First-principles data

r²SCAN+rVV10 gives the reaction Ru(EtCp)2 → C14H17Ru* + H* (by C-H scission, with the H going to the surface's N; Ru(EtCp)2 = bis(ethylcyclopentadienyl)ruthenium) on clean TiN (100) facet (1.16 nm² cell) (remark: crowded by its periodic images) a partial charge of the reacting Ti atom at the transition state from Bader analysis of 1.88 e, a partial charge of the reacting N atom at the transition state from Bader analysis of -1.74 e, a partial charge of the reacting C atom at the transition state from Bader analysis of -0.45 e and a partial charge of the reacting H atom at the transition state from Bader analysis of 0.36 e.